First-principles data

According to r²SCAN, vanadium antimonate (VSbO4) in C2/c has a formation energy from the elements of -2.01 eV per atom.